Simulation summary

Task: estimate the GGA-PBE result for the (010) surface of TiVSi4 (P21/m) (3.6 Å film).
Answer: DOS within ~0.2 eV of EF 0.559 states/eV per atom

Task: estimate the r²SCAN result for a 2D sheet of rhombohedral PdPtSTe (R3m) (2L).
Answer: DOS within ~0.2 eV of EF 0.511 states/eV per atom

Task: estimate the GGA-PBE result for a (11-20) thin film of LuLa (around 11 angstroms thick, outermost lanthanum swapped out for scandium).
Answer: DOS within ~0.2 eV of EF 1.862 states/eV per atom

Task: estimate the rev-vdW-DF2 result for a 2D sheet of rhombohedral PbSnGeTe4 (R3m) (2L).
Answer: DOS within ~0.2 eV of EF 0.584 states/eV per atom